Calculated properties

SiCl4 adsorbed on Si(100)-(2×1) with one OH and one H per dimer, all OH on the same side of the row, adsorbed without dissociation, 0.85/nm²; r2SCAN+rVV10; shortest nonbonded distance from adsorbate Cl to surface H 2.78 Å; largest change in Si-Cl bond length on adsorption 0.010 Å